DFT results

## baddeleyite-type hafnium dioxide, defect pair of tantalum on the hafnium site and a nitrogen interstitial, charge 0, at a 3-fold site of O, C1 symmetry, local vibrational mode: the only one, mainly a stretch of O-N
r²SCAN results
remark: its lab check passed, but had no case like this
harmonic wavenumber ν̃: 921 cm^-1
harmonic LVM frequency (defect nitrogen as ¹⁵N instead of ¹⁴N): 904 cm^-1
harmonic vibrational frequency with ¹⁸O substituted for ¹⁶O at an O site 1.49 Å from the defect N atom: 903 cm^-1

## β-trisilicon tetranitride, defect pair of titanium on the silicon site and a hydrogen interstitial, charge -2, Cs symmetry, local vibrational mode: the highest of 7
PBEsol at r2SCAN's lattice results
harmonic mode frequency ω (84-site supercell, Brillouin zone sampled at one point): 1716 cm^-1

## Si (001) (2×1 phase, H-capped elsewhere), band of the symmetric Ge-H stretch of GeH3 bonded to Ge (2 modes per cell) at the reacting site after the step Ge2H6(g) → GeH3* + GeH3* (at the two atoms of one dimer (bare Ge and bare Ge)), cell covering 2.4 square nanometres
rev-vdW-DF2 results
remark: the product may have lower forms
intensity-weighted band centre (harmonic): 2037 cm^-1

## α-cristobalite SiO2(101) with a surface NH2 density of 4.9 nm⁻², band of the Si-N stretch of NH2 bonded to Hf and Si (mixed with the motion of the slab's own bonds; 2 modes per cell) at the reacting site after the step N-H* + HfCl4 → N-HfCl3* + HCl, cell covering 1.6 square nanometres
rev-vdW-DF2 results
remark: such values missed their lab check in r2SCAN+rVV10; one of several forms of this termination; the product may have lower forms
intensity-weighted band centre (harmonic): 806 cm^-1

## 4H-carborundum [P6_3mc], defect pair of a silicon antisite on the carbon site and vanadium on the silicon site, 4H polytype, charge +2, Cs symmetry, local vibrational mode: the 2nd highest of 5, mostly of atoms other than the defect's Si, in a phonon gap
PBEsol at r2SCAN's lattice results
remark: its lab check passed, but had no case like this
harmonic wavenumber ν̃: 693 cm^-1